When tantalum-doped cubic-phase SrTiO3 (Pm-3m) (Ta on 3.7% of Ti sites, 6.2×10²⁰ Ta atoms per cm³) (periodic dopants in charge state q = 0, undoped lattice parameters from r2SCAN, w/o SOC) is calculated with TASK on r2SCAN geometries (remark: not checked against measurements; forms that distort the whole host were lower), the change in energy with doping of the lowest level arising from valence band edge splitting is -0.153 eV, the spectral weight (SW) of the lowest of the levels split from the top of the valence band is 13 %, the doping-induced shift of the second-lowest sublevel of the split valence band edge is -0.034 eV and the Bloch spectral weight of the second level of the split VBM in order of increasing energy is 87 %. We ran TASK on r2SCAN geometries on 4H-SiC (P63mc) with Sb on 0.781% of the C sites (3.8×10²⁰ cm⁻³) (periodic array of neutral dopants, site beside 4 Si (hexagonal), at the undoped r2SCAN lattice, site symmetry 3m, no spin-orbit coupling) (remark: not checked against measurements; another form is close in energy, and other methods may prefer it; the valence band edge is ill-defined) and found that its change in energy with doping of the lowest level arising from valence band edge splitting is -0.065 eV, its spectral weight (SW) of the lowest of the levels split from the top of the valence band is 65 %, its doping-induced shift of the second-lowest sublevel of the split valence band edge is 0.319 eV and its Bloch spectral weight of the second level of the split VBM in order of increasing energy is 27 %. When Zn-substituted AlP (F-43m, 3.12% Zn occupancy on the Al site, 7.6×10²⁰ cm⁻³) (periodic dopants in charge state q = 0, undoped lattice parameters from r2SCAN, w/o SOC) is calculated with TASK on r2SCAN geometries (remark: not checked against measurements), the change in energy with doping of the lowest level arising from valence band edge splitting is -0.465 eV, the spectral weight (SW) of the lowest of the levels split from the top of the valence band is 9 %, the doping-induced shift of the second-lowest sublevel of the split valence band edge is 0.137 eV and the Bloch spectral weight of the second level of the split VBM in order of increasing energy is 89 %. When hexagonal 2H-MoS2 (P63/mmc) with Mo sites 4.17% occupied by Os (7.7×10²⁰ dopants/cm³) (bulk layered crystal, periodic neutral dopants, undoped r2SCAN+rVV10 lattice, site symmetry mm2, no SOC) is calculated with r2SCAN on r2SCAN+rVV10 geometries (remark: not checked against measurements), the change in energy with doping of the lowest level arising from valence band edge splitting is -0.074 eV, the spectral weight (SW) of the lowest of the levels split from the top of the valence band is 86 %, the doping-induced shift of the second-lowest sublevel of the split valence band edge is 0.194 eV and the Bloch spectral weight of the second level of the split VBM in order of increasing energy is 11 %. We ran LAK on r2SCAN geometries on hexagonal GaN (P63mc) with As substituting for 2.78% of the N atoms (1.2×10²¹ cm⁻³) (periodic dopants in charge state q = 0, undoped lattice parameters from r2SCAN, w/o SOC) (remark: not checked against measurements; the valence band edge is ill-defined) and found that its change in energy with doping of the lowest level arising from valence band edge splitting is -0.192 eV, its spectral weight (SW) of the lowest of the levels split from the top of the valence band is 60 %, its doping-induced shift of the second-lowest sublevel of the split valence band edge is 0.538 eV and its Bloch spectral weight of the second level of the split VBM in order of increasing energy is 35 %. We ran LAK on r2SCAN geometries on Si-substituted AlP (F-43m, P-site dopant fraction 6.25%, dopant concentration 1.5×10²¹ cm⁻³) (periodic dopants in charge state q = 0, undoped lattice parameters from r2SCAN, w/o SOC) (remark: not checked against measurements; its carriers are neither clearly free nor bound; the valence band edge is ill-defined) and found that its change in energy with doping of the lowest level arising from valence band edge splitting is -0.385 eV, its spectral weight (SW) of the lowest of the levels split from the top of the valence band is 32 %, its doping-induced shift of the second-lowest sublevel of the split valence band edge is 0.423 eV and its Bloch spectral weight of the second level of the split VBM in order of increasing energy is 66 %. We ran LAK on r2SCAN geometries on MgZnO2 (Pmc21) with 12.5% of the Zn sites occupied by Nb (2.6×10²¹ cm⁻³) (ordered (non-random) alloy, ordered array of neutral dopants, undoped-host r2SCAN cell, site point group Cs, SOC off) (remark: not checked against measurements; the host is distorted throughout the cell; another form is close in energy, and other methods may prefer it) and found that its doping-induced energy shift of the lowest VBM sublevel, majority spin is -0.491 eV, its spectral weight w of the lowest-lying sublevel of the majority-spin valence-band edge is 17 %, its ΔE on doping, 2nd-lowest split VBM level (majority spin) is -0.105 eV and its majority-spin spectral weight of the second-lowest level of the split valence band edge is 48 %. When Mn-substituted SiGe (F-43m, Si-site dopant fraction 6.25%, dopant concentration 1.5×10²¹ cm⁻³) (long-range-ordered alloy, regularly spaced neutral dopants, constrained to the pristine r2SCAN cell, no SO coupling) is calculated with TASK on r2SCAN geometries (remark: not checked against measurements; its carriers are neither clearly free nor bound; the valence band edge is ill-defined), the doping-induced energy shift of the lowest VBM sublevel, majority spin is -0.713 eV, the spectral weight w of the lowest-lying sublevel of the majority-spin valence-band edge is 33 %, the ΔE on doping, 2nd-lowest split VBM level (majority spin) is 0.763 eV and the majority-spin spectral weight of the second-lowest level of the split valence band edge is 62 %. When cubic SrTiO3 (Pm-3m) with Sb on 12.5% of the Ti sites (2.1×10²¹ cm⁻³) (periodic array of neutral dopants, at the undoped r2SCAN lattice, no spin-orbit coupling) is calculated with TASK on r2SCAN geometries (remark: not checked against measurements; forms that distort the whole host were lower), the change in energy with doping of the lowest level arising from valence band edge splitting is -0.384 eV, the spectral weight (SW) of the lowest of the levels split from the top of the valence band is 34 %, the doping-induced shift of the second-lowest sublevel of the split valence band edge is -0.129 eV and the Bloch spectral weight of the second level of the split VBM in order of increasing energy is 65 %. When 3C-SiC (F-43m) with Pb on 1.56% of the Si sites (7.6×10²⁰ cm⁻³) (periodic array of neutral dopants, at the undoped r2SCAN lattice, no spin-orbit coupling) is calculated with r²SCAN (remark: not checked against measurements), the change in energy with doping of the lowest level arising from valence band edge splitting is -0.334 eV, the spectral weight (SW) of the lowest of the levels split from the top of the valence band is 11 %, the doping-induced shift of the second-lowest sublevel of the split valence band edge is 0.042 eV and the Bloch spectral weight of the second level of the split VBM in order of increasing energy is 86 %. When Cd-substituted BAs (F-43m, 1.56% Cd occupancy on the B site, 5.7×10²⁰ cm⁻³) (periodic dopants in charge state q = 0, undoped lattice parameters from r2SCAN, w/o SOC) is calculated with r²SCAN (remark: not checked against measurements; its carriers are neither clearly free nor bound; the valence band edge is ill-defined), the change in energy with doping of the lowest level arising from valence band edge splitting is -0.440 eV, the spectral weight (SW) of the lowest of the levels split from the top of the valence band is 33 %, the doping-induced shift of the second-lowest sublevel of the split valence band edge is 0.276 eV and the Bloch spectral weight of the second level of the split VBM in order of increasing energy is 64 %. We ran r²SCAN on Zn-substituted BAs (F-43m, 1.56% Zn occupancy on the B site, 5.7×10²⁰ cm⁻³) (periodic dopants in charge state q = 0, undoped lattice parameters from r2SCAN, w/o SOC) (remark: not checked against measurements) and found that its change in energy with doping of the lowest level arising from valence band edge splitting is -0.603 eV, its spectral weight (SW) of the lowest of the levels split from the top of the valence band is 15 %, its doping-induced shift of the second-lowest sublevel of the split valence band edge is 0.168 eV and its Bloch spectral weight of the second level of the split VBM in order of increasing energy is 83 %.